Simulation summary

- Si(111):Cl with a single Cl on every topmost Si atom: HSE06 ΔSCF on r2SCAN+rVV10 geometries silicon 2p3/2 ionisation energy (interior line, approx. 6 Å below the surface, relative to vacuum, calibrated against a single measured line) 105.23 eV
- silanol-terminated α-quartz SiO$_2$(0001) slab (geminal SiOH: 9.7 nm⁻²), surface Si atom (bonded to 3 O, and to C of the adsorbate; 1.0 Å below the adsorbate-free surface's top heavy atom) beside reacted CH2 (turned into CH3O (with OH from the slab, on Si)), coverage 0.70 per nm²: HSE06 ΔSCF on r2SCAN+rVV10 geometries (remark: its lab check passed, but had no case like this; other products may be lower) E$_B$(Si 2p3/2) (adsorbate-free surface E$_{vac}$ = 0, calibrated to one experimental line) 108.11 eV, E$_B$(Si 2p3/2) − E$_B$(substrate Si 2p3/2) -0.62 eV
- clean (001) face of TiSi$_2$ in the C54 structure, surface Si atom (bonded to 2 Si and 4 Ti, and to N of the adsorbate; level with the adsorbate-free surface's top heavy atom) beside intact adsorbed pyridine, coverage 0.64 per nm²: PBEsol ΔSCF on r2SCAN+rVV10 geometries (remark: its lab check passed, but had no case like this; the thin slab distorts; the surface is metastable, as it has a lower form) Si 2p3/2 BE (vs. E$_F$, one-point calibration to experiment) 99.71 eV, E$_B$(Si 2p3/2) − E$_B$(substrate Si 2p3/2) 0.55 eV
- H-terminated Si$_{0.5}$Ge$_{0.5}$(100)-(2×1) (one H per dimer atom), Si atom (in SiH2; bonded to 2 H, and to Si and Ge of the surface) of reacted SiH2 (inserted into a surface Ge-Si bond), coverage 0.82 per nm²: HSE06 ΔSCF on r2SCAN+rVV10 geometries (remark: its lab check passed, but had no case like this; one random arrangement of the alloy; other products may be lower) E$_B$(Si 2p3/2) (adsorbate-free surface E$_{vac}$ = 0, calibrated to one experimental line) 104.48 eV, E$_B$(Si 2p3/2) − E$_B$(substrate Si 2p3/2) 0.48 eV
- adsorbate-free CoSi$_2$(111) cut to expose an intact Si-Co-Si sandwich layer, surface Si atom (bonded to 3 Co and Si, and to N of the adsorbate; 0.1 Å above the adsorbate-free surface's top heavy atom) beside reacted SiH2(NHtBu)2 (split into C8H21N2Si (on Co and Si) and H (on Co and Si)), coverage 0.91 per nm²: PBEsol ΔSCF on r2SCAN+rVV10 geometries (remark: its lab check passed, but had no case like this; other products may be lower) Si 2p3/2 BE (vs. E$_F$, one-point calibration to experiment) 99.70 eV, E$_B$(Si 2p3/2) − E$_B$(substrate Si 2p3/2) 0.13 eV
- clean AlN(10$\bar{1}$0) slab, Si atom (in C4H13N2Si; bonded to H and 2 N, and to N of the surface) of reacted SiH(NMe2)3 (split into C4H13N2Si (on Al and N) and C2H6N (on Al)), coverage 1.08 per nm²: PBEsol ΔSCF on r2SCAN+rVV10 geometries (remark: its lab check passed, but had no case like this; other products may be lower) E$_B$(Si 2p3/2) (adsorbate-free surface E$_{vac}$ = 0, calibrated to one experimental line) 106.26 eV
- clean (111) surface of iridium, Si atom (in Cl2Si; bonded to 2 Cl, and to 3 Ir of the surface) of reacted Si2Cl6 (split into Cl2Si (on Ir), Cl3Si (on Ir) and Cl (on Ir)), coverage 0.98 per nm²: r2SCAN ΔSCF on r2SCAN+rVV10 geometries (remark: its lab check passed, but had no case like this; other products may be lower) Si 2p3/2 BE (vs. E$_F$, one-point calibration to experiment) 100.44 eV
- gaseous methoxytrimethylsilane (SiMe3(OMe)), Si atom (bonded to O and 3 C), isolated molecule: PBEsol ΔSCF on r2SCAN+rVV10 geometries Si 2p3/2 binding energy (referenced to the vacuum level, calibrated to one measured line) 106.31 eV, Si 2p3/2 BE shift from Si with 4 bonded H neighbors in SiH$_4$ vapor -0.79 eV
- a-Si$_3$N$_4$ with 4.3 NH$_2$/nm² and 4.3 NH/nm², surface Si atom (bonded to 4 N; 3.6 Å below the adsorbate-free surface's top heavy atom) beside intact adsorbed Hf(NMe2)4, coverage 0.86 per nm²: r2SCAN ΔSCF on r2SCAN+rVV10 geometries (remark: its lab check passed, but had no case like this; one small patch, and a learned potential made the glass; the surface is metastable, as it has a lower form; a bond of the surface opens) E$_B$(Si 2p3/2) (adsorbate-free surface E$_{vac}$ = 0, calibrated to one experimental line) 105.34 eV, E$_B$(Si 2p3/2) − E$_B$(substrate Si 2p3/2) 0.11 eV, initial-state Si 2p3/2 chemical shift referenced to the substrate signal 0.17 eV, Si 2p3/2 core-level shift from the substrate line (final-state part only) -0.06 eV
- bare NiSi(010), in the setting Pnma, whose b is the shortest axis, surface Si atom (bonded to 4 Ni and Si, and to Al of the adsorbate; 0.1 Å above the adsorbate-free surface's top heavy atom; one of 2 alike) beside reacted AlMeCl2 (split into AlCl2 (on Ni and Si) and CH3 (on Si)), coverage 0.89 per nm²: PBEsol ΔSCF on r2SCAN+rVV10 geometries (remark: its lab check passed, but had no case like this; the thin slab distorts; the surface is metastable, as it has a lower form; other products may be lower) Si 2p3/2 BE (vs. E$_F$, one-point calibration to experiment) 98.96 eV, E$_B$(Si 2p3/2) − E$_B$(substrate Si 2p3/2) -0.80 eV
- InGaZnO$_4$ (amorphous, 6.9 surface OH per nm²), Si atom (bonded to 3 Cl and Si, and to 2 O of the surface) of intact adsorbed Si2Cl6, coverage 0.86 per nm²: r2SCAN ΔSCF on r2SCAN+rVV10 geometries (remark: its lab check passed, but had no case like this; one small patch, and a learned potential made the glass; the surface is metastable, as it has a lower form; at best metastable, as a reacted form is lower; a bond of the surface opens) E$_B$(Si 2p3/2) (adsorbate-free surface E$_{vac}$ = 0, calibrated to one experimental line) 107.42 eV
- (0001) face of SiC (4H polytype) bearing one OH per uppermost Si atom, surface Si atom (bonded to O and 3 C; 1.6 Å below the surface's top heavy atom; one of 12 alike): HSE06 ΔSCF on r2SCAN+rVV10 geometries (remark: an idealized termination) Si 2p3/2 binding energy (referenced to the vacuum level, calibrated to one measured line) 105.81 eV, E$_B$(Si 2p3/2) − E$_B$(substrate Si 2p3/2) 0.35 eV